{"formula": "LaSrON", "sg": "No. 123", "xc": "r²SCAN", "⟨V_Bader⟩(Sr) [Å³]": 16.9, "⟨V_Bader⟩(La) [Å³]": 20.2, "⟨V_Bader⟩(O) [Å³]": 16.6, "⟨V_Bader⟩(N) [Å³]": 18.1}
{"formula": "TmSrLiCl6", "sg": "No. 163", "xc": "r2SCAN+rVV10", "⟨V_Bader⟩(Li) [Å³]": 3.6, "⟨V_Bader⟩(Sr) [Å³]": 19.1, "⟨V_Bader⟩(Tm) [Å³]": 13.7, "⟨V_Bader⟩(Cl) [Å³]": 33.0}
{"formula": "GaPbCsTe3", "sg": "No. 63", "xc": "r2SCAN+rVV10", "⟨V_Bader⟩(Cs) [Å³]": 40.2, "⟨V_Bader⟩(Pb) [Å³]": 26.4, "⟨V_Bader⟩(Ga) [Å³]": 18.2, "⟨V_Bader⟩(Te) [Å³]": 47.6}
{"formula": "In2Cu3Pd3", "sg": "No. 47", "xc": "r²SCAN", "⟨V_Bader⟩(Pd) [Å³]": 17.0, "⟨V_Bader⟩(Cu) [Å³]": 12.7, "⟨V_Bader⟩(In) [Å³]": 15.2}
{"formula": "AlCu5Pt4", "sg": "No. 2", "xc": "r²SCAN", "⟨V_Bader⟩(Pt) [Å³]": 18.5, "⟨V_Bader⟩(Cu) [Å³]": 10.7, "⟨V_Bader⟩(Al) [Å³]": 5.1}
{"formula": "AuMg3Ca", "sg": "No. 11", "xc": "r²SCAN", "⟨V_Bader⟩(Ca) [Å³]": 15.5, "⟨V_Bader⟩(Mg) [Å³]": 18.6, "⟨V_Bader⟩(Au) [Å³]": 48.2}
{"formula": "C10H10S8", "sg": "No. 2", "xc": "r2SCAN+rVV10", "⟨V_Bader⟩(C) [Å³]": 10.0, "⟨V_Bader⟩(H) [Å³]": 6.5, "⟨V_Bader⟩(S) [Å³]": 25.3}
{"formula": "Au2PdHf", "sg": "No. 59", "xc": "r²SCAN", "⟨V_Bader⟩(Hf) [Å³]": 12.6, "⟨V_Bader⟩(Pd) [Å³]": 17.1, "⟨V_Bader⟩(Au) [Å³]": 19.6}
{"formula": "SeBr2", "sg": "No. 227", "xc": "r2SCAN+rVV10", "⟨V_Bader⟩(Se) [Å³]": 26.4, "⟨V_Bader⟩(Br) [Å³]": 36.9}
{"formula": "Li2WO6Te", "sg": "No. 14", "xc": "r²SCAN", "⟨V_Bader⟩(Li) [Å³]": 3.2, "⟨V_Bader⟩(W) [Å³]": 9.3, "⟨V_Bader⟩(Te) [Å³]": 17.4, "⟨V_Bader⟩(O) [Å³]": 14.8}
{"formula": "Fr6Cl5", "sg": "C2/m", "xc": "r2SCAN+rVV10", "⟨V_Bader⟩(Fr) [Å³]": 50.8, "⟨V_Bader⟩(Cl) [Å³]": 40.3}
{"formula": "Rb3CmO4", "sg": "No. 13", "xc": "r²SCAN", "⟨V_Bader⟩(Rb) [Å³]": 25.9, "⟨V_Bader⟩(Cm) [Å³]": 15.6, "⟨V_Bader⟩(O) [Å³]": 16.8}
{"formula": "Li2TeS3", "sg": "No. 14", "xc": "r²SCAN", "⟨V_Bader⟩(Li) [Å³]": 4.0, "⟨V_Bader⟩(Te) [Å³]": 21.6, "⟨V_Bader⟩(S) [Å³]": 31.4}
{"formula": "L12 Al3Ho", "xc": "r²SCAN", "⟨V_Bader⟩(Ho) [Å³]": 16.6, "⟨V_Bader⟩(Al) [Å³]": 19.5}
{"formula": "HfRu2Al10", "sg": "Cmcm", "xc": "r²SCAN", "⟨V_Bader⟩(Hf) [Å³]": 16.7, "⟨V_Bader⟩(Ru) [Å³]": 38.4, "⟨V_Bader⟩(Al) [Å³]": 10.8}
{"formula": "Zn3Ir2Ni", "sg": "No. 65", "xc": "r²SCAN", "⟨V_Bader⟩(Ni) [Å³]": 12.0, "⟨V_Bader⟩(Ir) [Å³]": 17.8, "⟨V_Bader⟩(Zn) [Å³]": 10.1}
{"formula": "Al8Cu4Gd", "sg": "No. 139", "xc": "r²SCAN", "⟨V_Bader⟩(Gd) [Å³]": 17.7, "⟨V_Bader⟩(Cu) [Å³]": 18.3, "⟨V_Bader⟩(Al) [Å³]": 13.0}
{"formula": "GeSe", "sg": "No. 87", "xc": "r2SCAN+rVV10", "⟨V_Bader⟩(Ge) [Å³]": 25.7, "⟨V_Bader⟩(Se) [Å³]": 29.6}
{"formula": "AlPdMg", "sg": "No. 74", "xc": "r²SCAN", "⟨V_Bader⟩(Mg) [Å³]": 6.3, "⟨V_Bader⟩(Pd) [Å³]": 29.4, "⟨V_Bader⟩(Al) [Å³]": 13.9}
{"formula": "CrVC", "sg": "No. 14", "xc": "r²SCAN", "⟨V_Bader⟩(V) [Å³]": 10.1, "⟨V_Bader⟩(Cr) [Å³]": 10.7, "⟨V_Bader⟩(C) [Å³]": 10.6}
{"formula": "InRh3Mg2", "sg": "No. 123", "xc": "r²SCAN", "⟨V_Bader⟩(Mg) [Å³]": 5.2, "⟨V_Bader⟩(Rh) [Å³]": 22.3, "⟨V_Bader⟩(In) [Å³]": 14.7}
{"formula": "Sr3Rh2Bi4", "sg": "C2/m", "xc": "r2SCAN+rVV10", "⟨V_Bader⟩(Sr) [Å³]": 20.6, "⟨V_Bader⟩(Rh) [Å³]": 23.1, "⟨V_Bader⟩(Bi) [Å³]": 37.6}
{"formula": "BiAuPtPd", "sg": "No. 216", "xc": "r²SCAN", "⟨V_Bader⟩(Pd) [Å³]": 16.6, "⟨V_Bader⟩(Pt) [Å³]": 19.4, "⟨V_Bader⟩(Au) [Å³]": 18.8, "⟨V_Bader⟩(Bi) [Å³]": 18.8}
{"formula": "NpCu3Rb2F12", "sg": "No. 5", "xc": "r2SCAN+U+rVV10", "⟨V_Bader⟩(Rb) [Å³]": 27.5, "⟨V_Bader⟩(Cu) [Å³]": 9.3, "⟨V_Bader⟩(Np) [Å³]": 16.4, "⟨V_Bader⟩(F) [Å³]": 14.7}
{"formula": "AlMgF6", "sg": "No. 225", "xc": "r²SCAN", "⟨V_Bader⟩(Mg) [Å³]": 4.4, "⟨V_Bader⟩(Al) [Å³]": 2.9, "⟨V_Bader⟩(F) [Å³]": 15.2}
{"formula": "PdSrTe", "sg": "No. 194", "xc": "r2SCAN+rVV10", "⟨V_Bader⟩(Sr) [Å³]": 19.1, "⟨V_Bader⟩(Pd) [Å³]": 25.3, "⟨V_Bader⟩(Te) [Å³]": 33.9}
{"formula": "La2OSe2", "sg": "No. 36", "xc": "r2SCAN+rVV10", "⟨V_Bader⟩(La) [Å³]": 20.8, "⟨V_Bader⟩(O) [Å³]": 14.5, "⟨V_Bader⟩(Se) [Å³]": 34.4}
{"formula": "Bi2PbRb2", "sg": "No. 12", "xc": "r2SCAN+rVV10", "⟨V_Bader⟩(Rb) [Å³]": 31.1, "⟨V_Bader⟩(Pb) [Å³]": 39.5, "⟨V_Bader⟩(Bi) [Å³]": 50.2}
{"formula": "C12H18MoS6", "sg": "No. 2", "xc": "r2SCAN+rVV10", "⟨V_Bader⟩(Mo) [Å³]": 13.6, "⟨V_Bader⟩(C) [Å³]": 10.3, "⟨V_Bader⟩(H) [Å³]": 6.8, "⟨V_Bader⟩(S) [Å³]": 25.9}
{"formula": "K3OAt", "sg": "No. 221", "xc": "r2SCAN+rVV10", "⟨V_Bader⟩(K) [Å³]": 22.0, "⟨V_Bader⟩(O) [Å³]": 22.4, "⟨V_Bader⟩(At) [Å³]": 60.7}
{"formula": "SnLaSb2", "sg": "No. 129", "xc": "r2SCAN+rVV10", "⟨V_Bader⟩(La) [Å³]": 23.3, "⟨V_Bader⟩(Sn) [Å³]": 28.5, "⟨V_Bader⟩(Sb) [Å³]": 32.8}
{"formula": "SnIr2Mg", "sg": "No. 123", "xc": "r²SCAN", "⟨V_Bader⟩(Mg) [Å³]": 5.0, "⟨V_Bader⟩(Ir) [Å³]": 22.3, "⟨V_Bader⟩(Sn) [Å³]": 13.7}